Simulation summary

Formula; Case; Method; Remark; Result
Re-doped 2H-MoS2 (P63/mmc) with 4.17% of Mo sites substituted (7.7×10²⁰ cm⁻³); bulk layered crystal, periodic array of neutral dopants, at the undoped r2SCAN+rVV10 lattice, no spin-orbit coupling; r2SCAN on r2SCAN+rVV10 geometries; not checked against measurements; "energy of the conduction valley at K relative to the band edge (undoped host) 0.064 eV; change on doping in the energy of the conduction valley at K relative to the band edge -0.006 eV"
2H-MoTe2 (P63/mmc) with O on 6.25% of the Te sites (1.6×10²¹ cm⁻³); bulk layered crystal, periodic array of neutral dopants, at the undoped r2SCAN+rVV10 lattice, no spin-orbit coupling; r2SCAN on r2SCAN+rVV10 geometries; not checked against measurements; "energy of the conduction valley at K relative to the band edge (undoped host) 0.139 eV; change on doping in the energy of the conduction valley at K relative to the band edge -0.257 eV; depth of the valence valley at K below the valence band edge (undoped host) 0.071 eV; change on doping in the depth of the valence valley at K below the valence band edge 0.321 eV"